DFT results

Formula; Space group; System; Functional; Remark; Result
monoclinic zirconia; P2₁/c; Al at the Zr position neighboring Al at the Zr position, charge -1, spin 1/2, about C1 symmetry, nucleus: Zr with 7 O at 2.09 to 2.25 Å, 3.42 Å from the atom with the most spin; DD-PBE0 on HSE06 geometries; "this charge is never the stable one; the isotropic part is numerically unsure by about 3 MHz; the isotropic part lacks core polarization"; ⁹¹Zr Fermi contact term A_iso 2.61 MHz
amorphous Ga-Zn-O with Ga:Zn = 5:1; -; "Ga atom (with a share of the trapped electrons; neighbours O at 1.82, 1.85, 1.90 and 1.91 Å; nearest metal Ga at 2.80 Å; 2.4 Å from the defect) at an O vacancy (charge 0; the missing O was bonded to 3 Ga; nearest metals Ga at 1.5 Å, Ga at 1.8 Å, Ga at 2.4 Å, Zn at 3.2 Å and Ga at 3.5 Å)"; LAK on r2SCAN geometries; "such values missed their lab check; a learned potential made the glass; the sign means little, as η is near 1"; "C_Q(⁷¹Ga) 17.5 MHz; asymmetry parameter of the nuclear quadrupole interaction 0.93"
one Re atom on free-standing monolayer 1H-MoSe2 with a vacancy of one Mo and all its six Se neighbours; -; -; r2SCAN+rVV10; "this method missed its lab check; includes a lasting relaxation of the sheet; the empty opening is metastable"; "penetration transition-state energy vs. free atom -6.71 eV; transition-state energy of through-layer migration, bulk rhenium as reference 1.25 eV; energy at the through-sheet saddle point with respect to an adatom on the defect-free sheet -5.39 eV"
bixbyite In₂O₃ exposing an adsorbate-free (111) plane; -; "F atom (bonded to 2 In of the surface; F-surface In 2.20 to 2.24 Å; one of 2 alike) of reacted NF3 (split into NO (with O from the slab, on O) and 3 × F (on In)), coverage 0.56 × 10¹⁴ cm⁻²"; PBEsol ΔSCF on r2SCAN+rVV10 geometries; "its lab check passed, but had no case like this; other products may be lower"; F 1s binding energy (referenced to the vacuum level of the adsorbate-free surface, calibrated to one measured line) 688.90 eV